{"compound": "cubic LaAlO3", "space_group": "Pm-3m", "system": "+1% biaxial strain in the (001) plane, other dimensions held", "method": "PBE+D3(BJ)", "remark": "doubtful", "harmonic mean of the directional hole effective masses [m_0]": 0.917}
{"compound": "TaWO4", "space_group": "Cmmm", "method": "DFT (PBEsol)", "mass density [g/cm3]": 10.45, "mean distance to the closest neighbouring atom [Å]": 1.995, "a-axis length [Å]": 7.005, "length of lattice vector b [Å]": 7.048, "length of lattice vector c [Å]": 2.760, "mean Ta-site bond distance (CN = 6) [Å]": 2.043}
{"compound": "Zr6CN3", "space_group": "R3", "system": "(0001)-plane biaxial strain: -4.5%", "method": "SCAN", "average DOS within approximately ±0.2 eV of the Fermi level [states/eV per atom]": 0.607}
{"compound": "LaH2F", "space_group": "P4/mmm", "method": "DFT (PBEsol)", "volume [Å^3/atom]": 24}
{"compound": "rock-salt magnesium monosulfide", "space_group": "Fm-3m", "method": "DFT (PBE)", "effective mass of electrons [m_0]": 0.34}
{"compound": "MgSnO3", "space_group": "R3c", "method": "PBE0@PBE", "theoretical bandgap [eV]": 4.7, "expt.": "MgSnO3 (phase not stated): optical gap = 3.38 eV (film, direct allowed, spray-deposited from 1:1 Mg:Sn solution, annealed at 500 C, Tauc plot)"}
{"compound": "B2 RuTa", "space_group": "Pm-3m", "method": "DFT-LDA", "average DOS within approximately ±0.2 eV of the Fermi level [states/eV per atom]": 1.563, "mean Fermi velocity ⟨vF⟩ [10⁵ m/s]": 3.344}
{"compound": "LiPbBi", "space_group": "F-43m", "method": "DFT-LDA", "lowest optical phonon frequency at Γ (imaginary shown as negative) [cm^-1]": 90.73}